DFT results

At the PBEsol level, GaBP₂ [P3m1, #156] (-1.6% (0001) biaxial strain) shows a lowest zone-centre optic mode frequency (negative when imaginary) of 113.3 1/cm.
At the SevenNet-0 (machine-learned potential) level, CrVO4-type PVO₄ (remark: not the ground state) shows a lowest zone-centre optic mode frequency (negative when imaginary) of 139.8 1/cm.
According to PBEsol, HgZn₂SeTe₂ [P3m1, #156] (+1.5% (101̄0) biaxial strain) has a lowest zone-centre optic mode frequency (negative when imaginary) of 27.64 1/cm.
According to PET-MAD-S 1.6 (machine-learned potential), MgSiN2 [P3m1] has a lowest zone-centre optic mode frequency (negative when imaginary) of 226.1 1/cm.
At the rev-vdW-DF2 level, a two-dimensional crystal of PtSe shows a lowest zone-centre optic mode frequency (negative when imaginary) of 106.5 1/cm.
According to PET-OMat-S+D3(BJ) (machine-learned potential), MgCd₃Zn₂S₆ [P3m1, #156] has a lowest zone-centre optic mode frequency (negative when imaginary) of 27.49 1/cm.
At the GFN1-xTB (tight binding) level, GeSi₇ [Pmm2, #25] shows a lowest zone-centre optic mode frequency (negative when imaginary) of 92.27 1/cm.
According to PET-OMat-S (machine-learned potential), Hg₃Zn₅Te₈ [P3m1, #156] has a lowest zone-centre optic mode frequency (negative when imaginary) of 15.08 1/cm.